1. SrYAgS₃ (space group C2/m, monoclinic): r²SCAN non-SOC r2SCAN band gap 1.18 eV